Simulation summary

Task: estimate the DFT-r2SCAN result for a (001)-oriented LaAgIn<sub>5</sub> surface (space group No. 123) (outermost layer half a layer of Ag, subsurface 2 In).
Answer: outer atoms move out from slab middle (Ag) -0.58 Å

Q: What does DFT-r2SCAN give for a (110)-oriented La<sub>2</sub>Fe<sub>2</sub>O<sub>7</sub> surface (space group No. 227) (outermost layer half a layer of O, subsurface half a layer of LaFe, half a layer of O and LaFeO<sub>3</sub>)?
A: The outer atoms move out from slab middle (O) is -0.18 Å.